Computed values

Pt(111) on Ga2O3(0001) (corundum structure) by r2SCAN+rVV10 with HSE06 band edges → electron barrier 2.70 eV [experiment: Pt on Ga2O3 (β): Schottky barrier for electrons = 1.13 eV (single crystal, blade-shaped sidewall after metal-assisted chemical etching, oxygen-deficient surface (O/Ga 1.08))]
film of ScNiBi(110) on Sr3P2O8(01-12) by r2SCAN+rVV10 with HSE06 band edges → valence offset (film less substrate) 4.42 eV, conduction offset (film less substrate) -2.91 eV
InSb(110)/Sc2S3(001) stack by r2SCAN+rVV10 → work of separation 0.327 J/m², shortest distance across 2.71 Å, interface dipole -0.115 eV
GaAs/In0.125Al0.5Ga0.375As on GaAs(001) by HSE06 with spin–orbit coupling → electron barrier from the first layer into the second 0.311 eV, hole barrier from the first layer into the second 0.238 eV, calculated first layer's gap 1.30 eV, calculated second layer's gap 1.85 eV
ZnSe0.4375Te0.5625–CdSe heterointerface (substrate: CdSe(001)) by HSE06 with spin–orbit coupling → electron barrier from the first layer into the second -0.881 eV, hole barrier from the first layer into the second 0.614 eV, calculated first layer's gap 1.65 eV, calculated second layer's gap 1.39 eV
P63/m LaBr3(10-10) on P-4m2 AlInAs2(100) [zincblende (110)] by r2SCAN+rVV10 → work of separation 0.255 J/m², shortest distance across 2.55 Å, interface dipole -0.455 eV
I41/amd Mo2N(100) on Fdd2 Y3Ge5(001), fit 2 by r2SCAN+rVV10 → work of separation 3.17 J/m², shortest distance across 2.12 Å, contact potential -0.389 eV
Pm-3m HoTl(100) on P63/mmc SrCuAs(10-10) by r2SCAN+rVV10 with HSE06 band edges (remark: this method failed a lab check: a barrier's change between two metals on one substrate; 4f levels left out) → electron barrier 0.547 eV, hole barrier -0.0229 eV